Computed values

Calculations on Ag in solid solution in tantalum hemicarbide (P-3m1) (Δμ_i ≤ 0 and vacancy E_f ≥ 0 as the only bounds on the rich limits, no limits from other compounds) with RPBE on r²SCAN geometries (remark: the same calculation in r2SCAN missed its lab check) yield an equilibrium activation energy of diffusion by Ta vacancies, from its most stable site (Ta-rich) of 7.45 eV and an equilibrium activation energy of diffusion by Ta vacancies, from its most stable site (C-rich) of 6.46 eV. Calculations on Cu in solid solution in tantalum disilicide (P6222) (Δμ_i ≤ 0 and vacancy E_f ≥ 0 as the only bounds on the rich limits, no limits from other compounds) with DFT-r2SCAN (remark: this method missed its lab check; this route is in doubt) yield an equilibrium activation energy of diffusion by Ta vacancies, from its most stable site (Ta-rich) of 11.99 eV and an equilibrium activation energy of diffusion by Ta vacancies, from its most stable site (Si-rich) of 8.55 eV. With PBEsol on r²SCAN geometries, we obtain for Co in solid solution in tantalum nitride (P-6m2) (Δμ_i ≤ 0 and vacancy E_f ≥ 0 as the only bounds on the rich limits, no limits from other compounds) (remark: the same calculation in r2SCAN missed its lab check) an equilibrium activation energy of diffusion by Ta vacancies, from its most stable site (Ta-rich) of 6.28 eV and an equilibrium activation energy of diffusion by Ta vacancies, from its most stable site (N-rich) of 3.61 eV. Calculations on Co in solid solution in tantalum carbide (Fm-3m) (Δμ_i ≤ 0 and vacancy E_f ≥ 0 as the only bounds on the rich limits, no limits from other compounds) with PBEsol on r²SCAN geometries (remark: the same calculation in r2SCAN missed its lab check) yield an equilibrium activation energy of diffusion by Ta vacancies, from its most stable site (Ta-rich) of 7.80 eV, an equilibrium activation energy of diffusion by C vacancies, from its most stable site (Ta-rich) of 2.52 eV, an equilibrium activation energy of diffusion by Ta vacancies, from its most stable site (C-rich) of 7.00 eV and an equilibrium activation energy of diffusion by C vacancies, from its most stable site (C-rich) of 3.43 eV. With PBEsol on r²SCAN geometries, we obtain for Cu in solid solution in ditantalum nitride (P-31m) (Δμ_i ≤ 0 and vacancy E_f ≥ 0 as the only bounds on the rich limits, no limits from other compounds) (remark: the same calculation in r2SCAN missed its lab check) an equilibrium activation energy of diffusion by Ta vacancies, from its most stable site (Ta-rich) of 5.92 eV and an equilibrium activation energy of diffusion by Ta vacancies, from its most stable site (N-rich) of 4.33 eV.